Simulation summary

EuZnGaO4 (R3m), U: 5, valence: 3
functional: r²SCAN+U, with Eu³⁺ and U = 5 eV
uppermost filled 4f level position calculated with r2SCAN + Hubbard U: -3.4 eV
position of the lowest unoccupied 4f level (r2SCAN+U): 2.4 eV

NaTbO2 (C2), U: 5, valence: 3
functional: r²SCAN+U, with Tb³⁺ and U = 5 eV
uppermost filled 4f level position calculated with r2SCAN + Hubbard U: -0.4 eV
position of the lowest unoccupied 4f level (r2SCAN+U): 5.7 eV